First-principles data

| compound | system | method | remark | initial-state ΔBE(O 1s) vs. the O mean in the defect-free film [eV] | change in the atom's initial-state O 1s binding energy on introducing the defect [eV] |
|---|---|---|---|---|---|
| non-crystalline InGaZnO₄ | O atom (bonded to 1 In, 1 Ga and 1 Zn; 2.55 Å from the defect) at an O vacancy holding one H (charge -1; as H on metal; the missing O was bonded to 1 Ga and 2 Zn; nearest metals Zn at 1.9 Å, Ga at 2.0 Å, Zn at 2.1 Å, Ga at 2.6 Å and Zn at 2.9 Å) | r2SCAN meta-GGA | not checked against measurements; a learned potential made the glass; metals trap two of the electrons, and in HSE06 such forms are almost never as stable as charge +1; includes a lasting rearrangement of the glass; without the cell's charged background, about 0.2 eV higher per unit of positive charge; with the core hole its sign may differ | -0.18 | 0.06 |